First-principles data

Calculations on Zn on Si's site next to interstitial Fe in diamond cubic Si in Fd-3m (charge -1, spin 3/2, about C3v symmetry, nucleus: Si with 4 Si at 2.34 to 2.37 Å, 4.44 Å from the atom with the most spin, mean of 6 alike) with r²SCAN on HSE06 geometries (remark: the isotropic part lacks core polarization) yield a ²⁹Si isotropic hf coupling (Axx + Ayy + Azz)/3 of -3.04 MHz and a ²⁹Si anisotropic hyperfine parameter b (with A∥ = a + 2b) of -0.44 MHz.